The (110) surface of thortveitite-type manganese pyroarsenate (10.4 Å thick film) was studied in BLYP+U (remark: not the ground state), where its largest atomic spin magnetic moment equals 4.646 μB.
Within r2SCAN+D3(BJ)-ATM+SOC, La₂Cu₂Al₃Ga₃ (space group C2) is found to have an electronic density of states near the Fermi level (within about 0.4 eV) of 0.274 states/eV per atom and a formation energy referenced to the I4mm phases of LaCuGa₃ and LaCuAl₃ of -36.13 meV/atom.
The (10-11) surface of CaMg₃ (space group P6₃/mmc) (11.8 Å thick film) was studied in DFT (PBEsol), where its WF equals 3.49 eV.
CsKIn₃ (space group I4/mmm) was studied in DFT-LDA, where its calculated energy band gap equals 0.00 eV.
A neutral copper-site vacancy (6-fold site) in Cu₇BiO₁₂ (space group Im-3) (40-site supercell, all Δμ = 0 relative to the elemental phases) was studied in DFT (PBEsol), where its E_f equals 3.32 eV.
Within r2SCAN meta-GGA, Br substituting for S (site 3 of 3) in Cd6S5Se (space group P2/m) (1 in 10) is found to have a substitution energy of -0.11 eV.
The (100) surface of NaLaTiO4 (space group P4/nmm) (9.4 Å film) was studied in HSE12s, where its E_vac − E_VBM equals 5.81 eV.
Within EAM (force field), Ag7Cu2 (space group C2/m) is found to have a bulk modulus of 110 GPa.
The (11-20) surface of MgZnS2 (space group P3m1) (9.7 Å film) was studied in r2SCAN meta-GGA, where its surface energy per unit area equals 0.55 J/m2.
Within HSE06 hybrid DFT, Cu₂HgSnSe₄ (space group Amm2) is found to have an electronic density of states near the Fermi level (within about 0.4 eV) of 0.169 states/eV per atom.
Arsenic replacing sulfur in Pt₄SSe₆Te (space group P1) (1-in-4 replacement) was studied in r2SCAN+rVV10, where its electronic density of states near the Fermi level (within about 0.4 eV) equals 0.208 states/eV per atom.
The (001) surface of InSn2 (space group I4/mmm) (22.1 Å film) was studied in WC, where its calculated energy band gap equals 0.00 eV.
A (001) thin film of NbV₂Ga₂ (~10 Å thick ({110} of the parent tetragonal lattice), outermost V replaced by W) was studied in DFT (PBEsol), where its average nearest-neighbor distance equals 2.584 Å, its vertical distance between the top and bottom atoms equals 8.866 Å and its nearest-neighbour distance from a substitution site to the rest of the slab equals 2.586 Å.
Ge substituting for In in SrMg5In2 (space group Immm) (1 in 6) was studied in MS2 (remark: doubtful: it includes the strain energy of another functional's geometry), where its substitution energy equals -0.43 eV.
Within HISS, Pd₅Sn (space group R32) is found to have an electronic density of states near the Fermi level (within about 0.4 eV) of 0.369 states/eV per atom.
Within PET-MAD-S 1.6 (machine-learned potential), Bi₂SbTe (space group R-3m) (remark: doubtful: it relaxed to a cell whose proportions differ from the given one's by over 8%) is found to have an average volume per atom of 32.6 Å³ per atom.
Zirconium replacing calcium in Ca₂PdCuP₂ (space group P-6m2) (1-in-18 replacement) was studied in mBEEF (remark: doubtful), where its electronic density of states near the Fermi level (within about 0.4 eV) equals 0.240 states/eV per atom.
Ta₄C₂Se₃S (space group Pm) was studied in r2SCAN meta-GGA, where its electronic density of states near the Fermi level (within about 0.4 eV) equals 0.215 states/eV per atom.
Within r2SCAN meta-GGA, the (0001) surface of MgNiO₃ (space group R-3) (9.0 Å thick film) is found to have a surface energy per unit area of 0.91 J/m2.
Neutral antisite tellurium on the indium sublattice (6-fold site) in In₂Sb₂SeTe₅ (space group Cm) (30-site supercell, all Δμ = 0 relative to the elemental phases) was studied in SOGGA (remark: doubtful: it includes the strain energy of another functional's geometry), where its E_f equals 0.84 eV.
Cd substituting for Ag in Sc5Co2Ag (space group Fmmm) (1 in 4) was studied in vdW-DF3-opt1, where its electronic density of states near the Fermi level (within about 0.4 eV) equals 1.012 states/eV per atom.
Within HSE06 hybrid DFT, the (001) surface of ZnSb₂ (space group P2₁/c) (4.3 Å thick film) is found to have a calculated energy band gap of 0.82 eV.
A neutral titanium-site vacancy in TiV₂Ru (space group F-43m) (32-site supercell, all Δμ = 0 relative to the elemental phases) was studied in r2SCAN meta-GGA, where its E_f equals 3.20 eV.
Within rev-vdW-DF2, the (100) surface of LaNbMnGe₂ (space group I-4m2) (4.0 Å thick film) is found to have a WF of 3.88 eV.